Computed values

the gas-phase dissociative electron attachment e⁻ + ZrEt → Zr⁻ + C2H5 was studied in CCSD(T)//ωB97X-D3(BJ) (remark: not checked against measurements; a ground state's spin is unsure; an atom's spin-orbit lowering may be too small), where its thermodynamic threshold energy at 0 K equals 2.08 eV.